DFT results

crystal	case	functional	remark	log10 of the rate constant in cm³ molecule⁻¹ s⁻¹ (100 °C, high-pressure limit)	log10 of the rate constant in cm³ molecule⁻¹ s⁻¹ (200 °C, high-pressure limit)	log10 of the rate constant in cm³ molecule⁻¹ s⁻¹ (300 °C, high-pressure limit)	log10 of the rate constant in cm³ molecule⁻¹ s⁻¹ (400 °C, high-pressure limit)
reaction Ga(C2H5)3(g) + Si2H6(g) → Ga(C2H5)2(SiH3)(g) + SiH3CH2CH3(g)	-	transition-state theory with Eckart tunneling on ωB97M-V//ωB97X-D3(BJ)	not checked against measurements	-33.8	-29.9	-27.3	-25.5
gas-phase protolysis Rh(acac)(cod) + HCOOH → Rh(HCOO)(cod) + Hacac	Hacac: acetylacetone (enol), acac: acetylacetonate, cod: 1,5-cyclooctadiene	transition-state theory with Eckart tunneling on r²SCAN-D4//ωB97X-D3(BJ)	the same calculation in ωB97M-V missed its lab check on rates; overstated, as the saddle lies below the reactants	-14.1	-13.2	-13.3	-13.5